Calculated properties

| Formula | System | Theory | Remark | Result |
|---|---|---|---|---|
| O_i near the a-HfO2/a-In3GaZn2O8 interface | 0.8 Å into the amorphous HfO2 from interface 2, bonded to 3 Hf + 1 Zn at charge 0, bonded to 3 Hf + 1 Zn at charge -2 | HISS | one site in one model; a metastable level in HSE06; the same calculation in HSE06 missed its lab check | (0/-1) charge transition level above the VBM of amorphous In3GaZn2O8 2.85 eV; (-1/-2) charge transition level above the VBM of amorphous In3GaZn2O8 2.01 eV |
| N-decorated O vacancy near the interface of amorphous Al2O3 on amorphous In3GaZn2O8 | 2.6 Å into the amorphous In3GaZn2O8 from interface 1 | TASK | one site in one model; the glass itself may hold the carrier; the defect moves or rebonds away from this site; includes a wider rearrangement of the stack; an unsure charge correction; the same calculation in HSE06 missed its lab check | (+5/+4) charge transition level above the VBM of amorphous In3GaZn2O8 0.98 eV |